DFT results

Zn3TeO6 (space group No. 148) / r²SCAN / calculated electronic band gap: 2.1 eV
VInTe2O8 (space group No. 14) / r2SCAN+rVV10 / formation enthalpy: -1.7 eV/atom
L21 GaHfNi2, (1 1 0) slab / r²SCAN / NH3 adsorption energy ΔE_ads in the molecular state from r2SCAN: -1.37 eV
HoLiS2 (space group No. 166) / GW (G0W0@r2SCAN) (remark: 4f levels left out) / calculated electronic band gap: 3.6 eV
OsAsP (space group No. 31) / r2SCANh / calculated smallest direct gap: 1.73 eV / calculated band gap with SOC: 1.30 eV / ρ: 10.42 g/cm^3 / decomposition energy (negative if stable): 3 meV per atom
V24Sc6C25 (space group No. 1), H_i / r²SCAN / binding energy (BE) of one additional H atom: 0.43 eV / V(host + one H atom) − V(host): 1.0 Å3 / net spin moment change of the simulation cell after inserting one hydrogen atom: 0.00 μB
Ge7SbO15F (space group No. 1), (-1 1 1) slab / r²SCAN (remark: may be polar) / surface energy γ: 0.8 J m-2
Ca3TeSeS (space group No. 186) / r2SCAN+rVV10 / volume: 27 Å³ per atom
Ga7NbSb8 (space group No. 216) / r²SCAN / ρ: 5.47 g/cm^3 / decomposition energy (negative if stable): 149 meV per atom / cohesive energy per atom: 3.02 eV/atom
ordered Sn0.1Ge0.9 (space group No. 4) / r2SCAN+rVV10 / magnetic moment per atom: 0.0 μB/atom
BiSn2Co3VTaTi (space group No. 8), (1 0 0) slab, no spin / GGA-PBEsol (remark: may be polar) / surface energy γ: 1.9 J m-2
A15 AuZr3, (2 2 1) slab / r²SCAN / work function φ: 3.5 eV